Simulation summary

crystal; system; theory; remark; result
monoclinic HfO2(001) on amorphous SiO2; "Si atom (bonded to 4 O at 1.60 to 1.64 Å; 7.7 Å from the defect's centre; 4.8 Å into the amorphous SiO2 from the other interface) at interstitial H (charge +1; 1.3 Å into the amorphous SiO2 from the interface) in a stack"; HSE06 ΔSCF; "atoms' shifts narrowly missed their lab check; one small model of the interface; the frozen core made Si's shifts 12% too large in test molecules"; Si 2p core-level shift relative to the same atom in the defect-free structure 0.17 eV
pseudomorphic Si0.5Ge0.5 on Si(001); "Si atom (bonded to 4 Si at 2.34 to 2.36 Å; 3.9 Å from the defect's centre; 3.4 Å into the Si from the interface) at a Si vacancy (charge 0; 3.4 Å into the Si from the interface) in a stack"; PBEsol ΔSCF on HSE06 geometries; "atoms' shifts narrowly missed their lab check; one small model of the interface; the frozen core made Si's shifts 12% too large in test molecules"; "Si 2p core-level shift relative to the same atom in the defect-free structure -0.17 eV; initial-state contribution to the Si 2p core-level shift relative to the same atom without the defect -0.11 eV; final-state component of the Si 2p CLS vs. the same atom in the defect-free cell -0.06 eV"